DFT results

| Crystal | Symmetry | Functional | Remark | Result |
|---|---|---|---|---|
| scheelite-type LiBiF$_{4}$ | - | DFT-r2SCAN | - | temperature coefficient of the valence band edge at 300 K (fixed lattice) 0.51 meV/K; VBM ZPR (fixed lattice) 462 meV; VBM renormalization at 300 K without thermal expansion 526 meV |
| cubic In$_{4}$AsP$_{3}$ | P$\bar{4}$3m | DFT-r2SCAN | - | temperature coefficient of the valence band edge at 300 K (fixed lattice) 0.12 meV/K; VBM ZPR (fixed lattice) 22 meV; VBM renormalization at 300 K without thermal expansion 48 meV |
| CuInTeS | Cc | DFT-r2SCAN | - | temperature coefficient of the valence band edge at 300 K (fixed lattice) 0.01 meV/K; VBM ZPR (fixed lattice) 11 meV; VBM renormalization at 300 K without thermal expansion 10 meV |
| Zn8TeSe7 | F-43m | DFT-r2SCAN | - | temperature derivative of the conduction band minimum energy at 300 K without thermal expansion -0.14 meV/K; zero-point renormalization of the conduction band minimum at fixed lattice parameters -25 meV; fixed-lattice ΔE$_{CBM}$(300 K) -57 meV |
| monoclinic Zn$_{3}$V$_{2}$O$_{8}$ | C2/c | DFT-r2SCAN | - | temperature derivative of the conduction band minimum energy at 300 K without thermal expansion -0.40 meV/K; zero-point renormalization of the conduction band minimum at fixed lattice parameters -270 meV; fixed-lattice ΔE$_{CBM}$(300 K) -340 meV |
| β-PbO | - | DFT-r2SCAN | - | temperature coefficient of the valence band edge at 300 K (fixed lattice) 0.39 meV/K; VBM ZPR (fixed lattice) 204 meV; VBM renormalization at 300 K without thermal expansion 281 meV |
| cubic Al$_{4}$SbAs$_{3}$ | P$\bar{4}$3m | DFT-r2SCAN | - | temperature derivative of the conduction band minimum energy at 300 K without thermal expansion -0.15 meV/K; zero-point renormalization of the conduction band minimum at fixed lattice parameters -30 meV; fixed-lattice ΔE$_{CBM}$(300 K) -59 meV |
| Tl2SiSe3 | P-1 | DFT-r2SCAN | - | temperature derivative of the conduction band minimum energy at 300 K without thermal expansion -0.32 meV/K; zero-point renormalization of the conduction band minimum at fixed lattice parameters -47 meV; fixed-lattice ΔE$_{CBM}$(300 K) -123 meV |
| rhombohedral LiSr$_{3}$TaO$_{6}$ | R$\bar{3}$c | DFT-r2SCAN | - | temperature coefficient of the valence band edge at 300 K (fixed lattice) 0.39 meV/K; VBM ZPR (fixed lattice) 325 meV; VBM renormalization at 300 K without thermal expansion 381 meV |
| monoclinic SnSe | P2$_{1}$/m | DFT-r2SCAN | The slope is steeper than 3 meV/K, far beyond any that we have tested, so it's doubtful; By 300 K the gap moves by over half of itself, which is too much for a theory of second order | temperature derivative of the conduction band minimum energy at 300 K without thermal expansion -3.42 meV/K; zero-point renormalization of the conduction band minimum at fixed lattice parameters -160 meV; fixed-lattice ΔE$_{CBM}$(300 K) -1054 meV |
| 1T-PtS$_{2}$ | P$\bar{3}$m1 | DFT-r2SCAN | - | temperature derivative of the conduction band minimum energy at 300 K without thermal expansion -0.18 meV/K; zero-point renormalization of the conduction band minimum at fixed lattice parameters -33 meV; fixed-lattice ΔE$_{CBM}$(300 K) -66 meV |
| Ge3SiO8 | P3221 | DFT-r2SCAN | - | temperature derivative of the conduction band minimum energy at 300 K without thermal expansion -0.52 meV/K; zero-point renormalization of the conduction band minimum at fixed lattice parameters -220 meV; fixed-lattice ΔE$_{CBM}$(300 K) -320 meV |
| hexagonal diamond Si | P63/mmc | DFT-r2SCAN | - | temperature derivative of the conduction band minimum energy at 300 K without thermal expansion -0.11 meV/K; zero-point renormalization of the conduction band minimum at fixed lattice parameters -28 meV; fixed-lattice ΔE$_{CBM}$(300 K) -47 meV |
| tetragonal Bi$_{2}$O$_{2}$Se | I4/mmm | DFT-r2SCAN | - | temperature derivative of the conduction band minimum energy at 300 K without thermal expansion 0.14 meV/K; zero-point renormalization of the conduction band minimum at fixed lattice parameters -34 meV; fixed-lattice ΔE$_{CBM}$(300 K) 11 meV |
| orthorhombic Te$_{2}$SO$_{7}$ | Pmn2$_{1}$ | DFT-r2SCAN | - | temperature coefficient of the valence band edge at 300 K (fixed lattice) 0.66 meV/K; VBM ZPR (fixed lattice) 267 meV; VBM renormalization at 300 K without thermal expansion 410 meV |
| rhombohedral Al$_{4}$C$_{3}$ | - | DFT-r2SCAN | - | temperature derivative of the conduction band minimum energy at 300 K without thermal expansion -0.20 meV/K; zero-point renormalization of the conduction band minimum at fixed lattice parameters -119 meV; fixed-lattice ΔE$_{CBM}$(300 K) -148 meV |
| monoclinic Sr$_{2}$GeO$_{4}$ | P2$_{1}$/c | DFT-r2SCAN | - | temperature derivative of the conduction band minimum energy at 300 K without thermal expansion -0.47 meV/K; zero-point renormalization of the conduction band minimum at fixed lattice parameters -199 meV; fixed-lattice ΔE$_{CBM}$(300 K) -280 meV |
| BeTe | F-43m | DFT-r2SCAN | - | temperature coefficient of the valence band edge at 300 K (fixed lattice) 0.14 meV/K; VBM ZPR (fixed lattice) 42 meV; VBM renormalization at 300 K without thermal expansion 69 meV |
| 2H-WTe$_{2}$ | - | DFT-r2SCAN | - | temperature derivative of the conduction band minimum energy at 300 K without thermal expansion -0.21 meV/K; zero-point renormalization of the conduction band minimum at fixed lattice parameters -18 meV; fixed-lattice ΔE$_{CBM}$(300 K) -67 meV |
| alpha-P$_{3}$N$_{5}$ | C2/c | DFT-r2SCAN | - | temperature derivative of the conduction band minimum energy at 300 K without thermal expansion -0.26 meV/K; zero-point renormalization of the conduction band minimum at fixed lattice parameters -277 meV; fixed-lattice ΔE$_{CBM}$(300 K) -315 meV |
| orthorhombic GaAl$_{3}$N$_{4}$ | Pmn2$_{1}$ | DFT-r2SCAN | - | temperature derivative of the conduction band minimum energy at 300 K without thermal expansion -0.20 meV/K; zero-point renormalization of the conduction band minimum at fixed lattice parameters -151 meV; fixed-lattice ΔE$_{CBM}$(300 K) -180 meV |
| Ag3Cu3P2S8 | P1 | DFT-r2SCAN | - | temperature coefficient of the valence band edge at 300 K (fixed lattice) 0.00 meV/K; VBM ZPR (fixed lattice) 24 meV; VBM renormalization at 300 K without thermal expansion 18 meV |
| orthorhombic Ca$_{2}$HfO$_{4}$ | Pbam | DFT-r2SCAN | - | temperature coefficient of the valence band edge at 300 K (fixed lattice) 0.40 meV/K; VBM ZPR (fixed lattice) 293 meV; VBM renormalization at 300 K without thermal expansion 358 meV |
| AgCuCdSiSe4 | I-4 | DFT-r2SCAN | - | temperature derivative of the conduction band minimum energy at 300 K without thermal expansion -0.04 meV/K; zero-point renormalization of the conduction band minimum at fixed lattice parameters -18 meV; fixed-lattice ΔE$_{CBM}$(300 K) -23 meV |